Simulation summary

[HSE06 hybrid DFT] Fe4Ir in I4/m, (110) surface, 9.1 Å film: density of states within about 0.2 eV of the Fermi level = 0.309 states/eV per atom, spin polarisation near the Fermi level = -29.68 %, largest spin moment on one atom = 3.368 μB
[HSEsol] (001) PdNi4Cu4 surface in No. 139, film thickness 3.5 Å (remark: doubtful: the run may have ended in a false, metastable or unconverged electronic or spin state): density of states within about 0.2 eV of the Fermi level = 0.205 states/eV per atom, spin polarisation near the Fermi level = -17.93 %, largest spin moment on one atom = 1.043 μB
[DFT-LDA] Nb2W in I4/mmm, (001) surface, 14.6 Å film: density of states within about 0.2 eV of the Fermi level = 1.113 states/eV per atom
[r²SCAN+SOC] Sr3PdSn3Bi2 in No. 189: density of states within about 0.2 eV of the Fermi level = 0.448 states/eV per atom
[DFT (PBEsol)] Mg2ZrTi in P4mm, (110) surface, 6.3 Å film: density of states within about 0.2 eV of the Fermi level = 1.469 states/eV per atom
[r2SCAN meta-GGA] PdZrSb2, (100) film, about 8 Å thick (on the ordered crystal's own axes), with As for the outermost Sb (remark: doubtful): density of states within about 0.2 eV of the Fermi level = 0.623 states/eV per atom
[N12] Rh2Ga2Ge in No. 164: density of states within about 0.2 eV of the Fermi level = 0.534 states/eV per atom
[r2SCAN meta-GGA] TaWMoSe6 in No. 8, isolated sheet, layer count 2: density of states within about 0.2 eV of the Fermi level = 0.404 states/eV per atom
[DFT (PBEsol)] Zr2N in No. 164: density of states within about 0.2 eV of the Fermi level = 1.011 states/eV per atom, mean Fermi velocity = 2.576 10⁵ m/s
[HSE06 hybrid DFT] (010) IrPdSi2 surface in No. 26, film thickness 12.1 Å: density of states within about 0.2 eV of the Fermi level = 0.149 states/eV per atom
[r²SCAN+SOC] (010) LaPd2Sn2 surface in No. 12, film thickness 6.8 Å: density of states within about 0.2 eV of the Fermi level = 0.649 states/eV per atom
[SG4] Mg5Ag4Cu in P4/mmm, (101) surface, 12.6 Å film (remark: doubtful): density of states within about 0.2 eV of the Fermi level = 0.315 states/eV per atom
[DFT-LDA] Hf4BiAsP2 in No. 187: density of states within about 0.2 eV of the Fermi level = 0.225 states/eV per atom
[HSE06 hybrid DFT] (110) TiPt2Zn2 surface in No. 12, film thickness 9.8 Å: density of states within about 0.2 eV of the Fermi level = 0.490 states/eV per atom
[DFT (PBEsol)] Ti3S in Cmcm, (010) surface, 9.2 Å film: density of states within about 0.2 eV of the Fermi level = 1.070 states/eV per atom
[r2SCAN meta-GGA] Pt3Pd in No. 194: density of states within about 0.2 eV of the Fermi level = 1.746 states/eV per atom
[r2SCAN meta-GGA] Ir8Pt in No. 139: density of states within about 0.2 eV of the Fermi level = 0.982 states/eV per atom
[HSE06 hybrid DFT] PdNi5 in No. 189: density of states within about 0.2 eV of the Fermi level = 0.382 states/eV per atom, spin polarisation near the Fermi level = -41.28 %, largest spin moment on one atom = 0.945 μB
[vdW-DF-cx] Ta3NbMo2 in P4/mmm, (110) surface, 4.5 Å film: density of states within about 0.2 eV of the Fermi level = 1.291 states/eV per atom
[DFT (PBEsol)] (10-11) Au2AgZn4 surface in No. 166, film thickness 11.1 Å: density of states within about 0.2 eV of the Fermi level = 0.304 states/eV per atom
[HSE06 hybrid DFT] Ti3C2N in No. 71: density of states within about 0.2 eV of the Fermi level = 0.199 states/eV per atom
[DFT-LDA] Ir2Rh, (001) film, about 11 Å thick, with Au for the outermost Rh: density of states within about 0.2 eV of the Fermi level = 1.236 states/eV per atom
[HSE06 hybrid DFT] (110) La4YGa5 surface in No. 123, film thickness 5.2 Å (remark: doubtful): density of states within about 0.2 eV of the Fermi level = 0.483 states/eV per atom
[mBEEF] YNi2Zn4, (100) film, about 10 Å thick (on the ordered crystal's own axes), with Ag for the outermost Zn: density of states within about 0.2 eV of the Fermi level = 0.703 states/eV per atom